crystal, space group, system, theory, remark, result
Al₂O₃/Ge(001), -, O atom (bonded to 3 Al at 1.76 to 2.04 Å; 1.5 Å into the amorphous Al2O3 from the interface) in a stack, r2SCAN ΔSCF on HSE06 geometries, atoms' shifts narrowly missed their lab check; one small model of the interface, ΔBE(O 1s) vs. the amorphous Al₂O₃ interior mean -0.98 eV
beta-Si3N4, P63/m, "vacancy of N next to a vacancy of Si, charge +1, spin 1, on the N site with 3 Si at a mean 1.73 Å, about C1 symmetry", HSE06, -, total spin population on the N atoms 1.96 electrons; total spin population on the Si atoms 0.04 electrons
bare (0001) face of alpha-phase Al₂O₃, -, "etch step *AlCl + HCl(g) → *AlCl-Cl + H (on 1 O) (HCl splitting its H-Cl bond; once the site has reacted with 1 HCl), 1.37 nm² slab cell", r2SCAN+rVV10, -, change in zero-point energy from the adsorbed state to the transition state -0.01 eV; ΔZPE‡ (separated reactants → TS) 0.03 eV; ΔZPE of adsorption before reaction 0.04 eV; ZPE correction to the reaction energy (separated reactants → product) 0.11 eV
YRu2P2, I4/mmm, r2SCAN structure, r2SCAN+SOC, -, Sharvin conductance per unit area through the (001) plane 0.567 ×10¹⁵ S/m²; Sharvin conductance per unit area through the (100) plane 0.409 ×10¹⁵ S/m²; Sharvin conductance per unit area through the (110) plane 0.390 ×10¹⁵ S/m²; Sharvin conductance per unit area through the (101) plane 0.443 ×10¹⁵ S/m²; Sharvin conductance per unit area through the (111) plane 0.419 ×10¹⁵ S/m²